Computed values

| crystal | space group | case | functional | theoretical band gap Eg [eV] | experiment |
|---|---|---|---|---|---|
| ordered HgPbS0.5Se0.5Te | Cmm2 | - | sX-LDA | 0.3 | - |
| ZrGeS2Se2 | P-3m1 | - | r²SCAN+rVV10 | 0.2 | - |
| AgTlGeF6 | P312 | - | HSE | 5.2 | - |
| zinc-blende ZnS | - | +4.5% shear, axes [110] and [001] | HISS | 3.8 | unstrained ZnS (zincblende, F-43m): band gap 3.8 eV (direct) |
| RbLi2Sb | R3m | - | LC-ωPBE | 4.7 | - |
| NbAu3 | Pmmn | - | HSE | 0.0 | - |
| CaPdAlGe | R3m | - | HSE | 0.0 | - |
| anatase TiO2 | I41/amd | - | HSE | 3.7 | band gap 3.29 eV (anatase) |
| Ti3Ni | P4/mmm | in the Zr3Ni lattice | LDA+SOC | 0.0 | - |
| NaBa4AuC2O10 | I-42m | at a pressure of 12 GPa | DD-RSH-CAM | 6.5 | - |
| TaAu | P4/mmm | in the TaPt lattice | HSE | 0.0 | - |
| Zn2Pb2SeS3 | Pm | - | GGA-PBEsol | 1.6 | - |